Computed values

Q: What does r2SCAN give for a free-standing 1.07 nm diameter [0001] nanowire of TaN (P-6m2) (24 atoms per repeat, as Ta12N12) (remark: magnetic here, unlike the bulk, perhaps spuriously)?
A: The mean bond-length relaxation (d_relaxed − d_ideal)/d_ideal from the ideal cut is -2.0 % and the maximum wire width measured from nucleus to nucleus is 8.7 Å.